First-principles data

Task: estimate the HSE06 on r2SCAN geometries result for a Zn atom (neighbours O at 2.01, 2.05 and 2.13 Å; H at 1.64 Å; nearest metal Zn at 2.79 Å; 1.64 Å from the defect) at an O vacancy with one H 2.3 Å away (charge 0; as H on metal; the missing O was bonded to 1 In and 3 Zn; the metals nearest to the vacant site are Zn at 1.7 Å, Zn at 1.8 Å, Zn at 1.8 Å, In at 2.3 Å and Ga at 3.6 Å) in amorphous oxide with a metal composition of In:Ga:Zn = 1:1:4 (remark: a learned potential made the glass; it may ionize in a larger cell; this form is never the stable one in HSE06).
Answer: s-orbital spin population in the atom's PAW sphere -0.004 electrons, p-electron spin moment of the atom within its PAW sphere 0.008 electrons and d-orbital spin population in the atom's PAW sphere 0.016 electrons

Task: estimate the RPBE on rescaled r2SCAN geometries result for P trapped at a vacancy in Ta (space group Im-3m) (P next to 14 Ta) (remark: not checked against measurements).
Answer: interstitial P–vacancy binding energy without zero-point correction (positive = attractive) 3.53 eV and trapping energy of interstitial phosphorus at the vacancy (positive if trapping is favourable, including r2SCAN zero-point energy) 3.59 eV

Task: estimate the HSE06 result for the point defect P_Se in ordered Mg0.25Zn0.75Se (space group P-43m) (alloy with ordered site occupancies) (remark: not checked against measurements).
Answer: zero-phonon line for electron capture in charge state 0 1.90 eV, reorganization energy for electron capture by the q = 0 defect 0.47 eV, ⟨ħω⟩ (e⁻ capture, initial q = 0) 32 meV, lower bound to the Huang-Rhys S factor for electron capture at a centre in charge state 0 14.9, classical activation energy for non-radiative electron capture by a centre of charge 0 1.07 eV and vertical emission energy for radiative electron capture by the 0 state 1.42 eV

Task: estimate the DLPNO-CCSD(T)/CBS//B3LYP-D4 plus ωB97M-V/SMD solvation result for NH2O⁻ attack on a GeH3-SiH3 cluster representing SiGe with Ge–Si bond rupture in aqueous medium (with 3 extra water molecules treated explicitly, 1 mol L⁻¹ etchant, direct pathway involving no adduct) (remark: this method missed its lab check).
Answer: Gibbs energy change ΔG for forming the prereaction complex from the separated reactants at 25 °C 30.9 kJ mol⁻¹, Gibbs free energy change from the separated reactants to the bond-cleaved intermediate bearing a new group on the central atom at 25 °C 104.9 kJ mol⁻¹, relative Gibbs energy of TS2 (hydrogen transfer, 25 °C, separated reactants as zero) 130.5 kJ mol⁻¹ and product-complex free energy at 25 °C, referenced to the free reactants 32.2 kJ mol⁻¹

Q: What does r2SCAN on r2SCAN+rVV10 geometries give for an N atom (bonded to 2 C and Hf; one of 3 alike) of intact adsorbed Hf(NEtMe)4 on amorphous Al2O3 with a surface OH density of 7.2 nm⁻² (adsorption density 0.45 nm⁻²) (remark: one small patch, and a learned potential made the glass; the surface is metastable, as it has a lower form; at best metastable, as a reacted form is lower)?
A: The ground-state q_Bader(N) is -1.28 e, the Bader charge of N with the core hole (hole charge included) is -1.20 e, the increase in the adsorbate's Bader electron population with the core hole (an overestimate of the charge transfer) is 0.09 and the spread of the N 1s initial-state shifts across like atoms (highest minus lowest) is 0.33 eV.

Task: estimate the PW6B95-D3(BJ)//ωB97X-D3(BJ) result for gas-phase protolytic ligand exchange between RuF5 and (CH3)2NNH2 forming Ru(CH3N(CH3)NH)F4 and HF (remark: the same calculation in ωB97M-V missed its lab check on transition metals' reaction enthalpies; spin-contaminated; a ground state's spin is unsure).
Answer: ΔH_rxn at 298 K -208.7 kJ mol⁻¹

Task: estimate the r2SCAN+rVV10 result for the etch step *GaF2 + HF(g) → *GaF2-F + H (on 1 N) (HF splitting its H-F bond) on GaN(0001) with 0.75 ML F (relative to top-layer Ga) (1.05 nm² slab cell) (remark: not checked against measurements; other bonds change too; the polar slab has an unscreened field; the product isn't quite the equation's).
Answer: activation energy of the reverse reaction 0.63 eV

Task: estimate the RPBE//r2SCAN+rVV10 result for the reaction Mg-O-H* + ZrCl4 → Mg-O-ZrCl3* + HCl (next cycle's ligand exchange; following O-H* + MgCp2 → O-Mg(C5H5)* + CpH and then O-Mg(C5H5)* + H2O → O-Mg(OH)* + CpH; the grafted Mg is bonded to two O and one OH of the surface) on α-cristobalite SiO2(101) with 4.9 single silanols per nm² (1.63 nm² cell) (remark: r2SCAN+rVV10 missed its lab check on barriers; no saddle was found; other bonds change too; the reference surface relaxed to a lower form; the starting fragment isn't quite the equation's; the surface rearranged as it relaxed).
Answer: forward barrier from the adsorbed state 1.12 eV